Q: What does HSE06 (partly with r2SCAN force constants) + T-matrix and Boltzmann transport give for nickel on the carbon site in 4H-silicon carbide (space group P63mc) (4H, [Ni_C(k)] = 1×10²⁰ cm⁻³, q = +2, Ni atom relaxed off-site, akin to an interstitial–vacancy complex, electron–phonon scattering not included) (remark: the same calculation in r2SCAN missed its lab check on dopants that give free carriers; the defect's scattering is probably a little low; from a small supercell, whose images affect the defect strongly)?
A: The mean inverse phonon lifetime at 2 THz from defect-induced force-constant changes alone is 0.66 ns⁻¹, the mean inverse phonon lifetime at 3 THz from defect-induced force-constant changes alone is 6.0 ns⁻¹, the mean inverse phonon lifetime at 4 THz from defect-induced force-constant changes alone is 76 ns⁻¹, the mean inverse phonon lifetime at 6 THz from defect-induced force-constant changes alone is 86 ns⁻¹, the mean inverse phonon lifetime at 8 THz from defect-induced force-constant changes alone is 140 ns⁻¹ and the mean inverse phonon lifetime at 12 THz from defect-induced force-constant changes alone is 140 ns⁻¹.